First-principles data

Q: What does r²SCAN+rVV10 give for the reaction N-[C4H8O]* + Hf(NMe2)4 → N-Hf(NMe2)3* + [C4H8O]NMe2* (Hf(NMe2)4 = tetrakis(dimethylamido)hafnium) at a full inhibitor layer of butanal (bound by butanal → C4H8O*; 0.9 per nm²) on amorphous Si3N4 with 4.3 NH2 and 4.3 NH per nm² (1.16 nm² cell) (remark: one patch of a glass that a learned potential made; the slab has a lower form)?
A: The reacting C-N distance at the transition state (shorter of two) is 2.72 Å, the reacting C-N distance at the transition state (longer of two) is 3.15 Å, the reacting Hf-N distance at the transition state (shorter of two) is 2.12 Å and the reacting Hf-N distance at the transition state (longer of two) is 2.24 Å.